compound & space group & theory & result \\
\hline
C7H9NO2 & P-1 & r2SCAN+rVV10 & electrons per atom (filled shells, N 2p) 3.6; band centre from the valence band top (filled shells, N 2p) -3.46 eV \\
BiGa2Al(BO3)4 & C2 & r2SCAN & electrons per atom (filled shells, Bi 6s) 1.9; band centre from the valence band top (filled shells, Bi 6s) -8.14 eV; electrons per atom (filled shells, Bi 6p) 1.2; band centre from the valence band top (filled shells, Bi 6p) -4.32 eV; electrons per atom (filled shells, Ga 4s) 0.5; band centre from the valence band top (filled shells, Ga 4s) -7.14 eV \\
rhombohedral ZnAgPdSr & R3m, No. 160 & r2SCAN & electrons per atom (filled shells, Pd 4d) 9.7; band centre from the Fermi level (filled shells, Pd 4d) -2.80 eV; electrons per atom (filled shells, Ag 4d) 9.9; band centre from the Fermi level (filled shells, Ag 4d) -5.18 eV; electrons per atom (filled shells, Zn 3d) 10; band centre from the Fermi level (filled shells, Zn 3d) -7.37 eV \\
monoclinic C$_{12}$H$_{10}$Br$_{6}$CuN$_{2}$O$_{2}$ & P2$_{1}$/c, No. 14 & r2SCAN+rVV10 & electrons per atom (filled shells, C 2p) 2.6; band centre from the valence band top (filled shells, C 2p) -5.64 eV; electrons per atom (filled shells, O 2p) 4.8; band centre from the valence band top (filled shells, O 2p) -4.20 eV; electrons per atom (filled shells, Br 4p) 5.0; band centre from the valence band top (filled shells, Br 4p) -3.29 eV \\
monoclinic Nb$_{7}$LiO$_{12}$ & P2$_{1}$/c, No. 14 & r2SCAN & electrons per atom (filled shells, Nb 4d) 3.1; band centre from the valence band top (filled shells, Nb 4d) -3.70 eV; electrons per atom (filled shells, O 2p) 4.9; band centre from the valence band top (filled shells, O 2p) -4.88 eV \\
tetragonal Ni$_{5}$Sc$_{4}$Ca & P4/mmm, No. 123 & r2SCAN & electrons per atom (filled shells, Sc 3d) 2.0; band centre from the Fermi level (filled shells, Sc 3d) -2.16 eV; electrons per atom (filled shells, Ni 3d) 8.9; band centre from the Fermi level (filled shells, Ni 3d) -1.95 eV \\
hexagonal Cd$_{2}$Y & P6/mmm, No. 191 & r2SCAN & electrons per atom (filled shells, Y 4d) 2.5; band centre from the Fermi level (filled shells, Y 4d) -1.65 eV; electrons per atom (filled shells, Cd 4d) 9.9; band centre from the Fermi level (filled shells, Cd 4d) -9.02 eV \\
triclinic C$_{7}$H$_{3}$OClF$_{2}$ & P$\bar{1}$, No. 2 & r2SCAN+rVV10 & electrons per atom (filled shells, Cl 3p) 5.1; band centre from the valence band top (filled shells, Cl 3p) -2.34 eV; electrons per atom (filled shells, F 2p) 5.2; band centre from the valence band top (filled shells, F 2p) -5.81 eV \\
orthorhombic V$_{3}$OF$_{7}$ & C222$_{1}$, No. 20 & r2SCAN+U & electrons per atom (filled shells, V 3d) 3.0; band centre from the valence band top (filled shells, V 3d) -2.60 eV; electrons per atom (filled shells, O 2p) 4.7; band centre from the valence band top (filled shells, O 2p) -4.27 eV; electrons per atom (filled shells, F 2p) 5.6; band centre from the valence band top (filled shells, F 2p) -5.66 eV \\
orthorhombic C$_{4}$H$_{11}$NO$_{4}$ & Pca2$_{1}$, No. 29 & r2SCAN+rVV10 & electrons per atom (filled shells, C 2p) 2.7; band centre from the valence band top (filled shells, C 2p) -5.08 eV; electrons per atom (filled shells, H 1s) 0.6; band centre from the valence band top (filled shells, H 1s) -5.38 eV; electrons per atom (filled shells, O 2p) 4.6; band centre from the valence band top (filled shells, O 2p) -3.00 eV \\
triclinic C$_{20}$H$_{18}$CdN$_{2}$O$_{10}$ & P$\bar{1}$, No. 2 & r2SCAN+rVV10 & electrons per atom (filled shells, C 2p) 2.5; band centre from the valence band top (filled shells, C 2p) -6.11 eV; electrons per atom (filled shells, O 2p) 4.8; band centre from the valence band top (filled shells, O 2p) -4.58 eV \\
tetragonal CdHgTe$_{2}$ & P$\bar{4}$m2, No. 115 & r2SCAN+rVV10 & electrons per atom (filled shells, Te 5p) 5.0; band centre from the valence band top (filled shells, Te 5p) -2.22 eV \\
hexagonal Ga$_{3}$Sc$_{10}$Sb$_{3}$ & P$\bar{6}$2m, No. 189 & r2SCAN & electrons per atom (filled shells, Sb 5s) 1.5; band centre from the Fermi level (filled shells, Sb 5s) -10.25 eV; electrons per atom (filled shells, Sb 5p) 3.9; band centre from the Fermi level (filled shells, Sb 5p) -3.43 eV \\
tetragonal MoNb$_{14}$Ta & P4/mmm, No. 123 & r2SCAN & electrons per atom (filled shells, Ta 5d) 3.9; band centre from the Fermi level (filled shells, Ta 5d) -1.66 eV; electrons per atom (filled shells, Nb 4d) 4.2; band centre from the Fermi level (filled shells, Nb 4d) -1.68 eV; electrons per atom (filled shells, Mo 4d) 5.3; band centre from the Fermi level (filled shells, Mo 4d) -1.86 eV \\
hexagonal SnV$_{4}$GeN$_{2}$ & P$\bar{6}$m2, No. 187 & r2SCAN & electrons per atom (filled shells, Ge 4s) 1.5; band centre from the Fermi level (filled shells, Ge 4s) -9.04 eV; electrons per atom (filled shells, Ge 4p) 2.9; band centre from the Fermi level (filled shells, Ge 4p) -3.59 eV; electrons per atom (filled shells, N 2p) 4.2; band centre from the Fermi level (filled shells, N 2p) -6.10 eV \\
BaAg2BiP & P4/nmm & r2SCAN+rVV10 & electrons per atom (filled shells, Ba 5p) 6.0; band centre from the Fermi level (filled shells, Ba 5p) -13.71 eV; electrons per atom (filled shells, Ag 4d) 9.8; band centre from the Fermi level (filled shells, Ag 4d) -4.88 eV; electrons per atom (filled shells, Bi 6s) 1.9; band centre from the Fermi level (filled shells, Bi 6s) -11.02 eV \\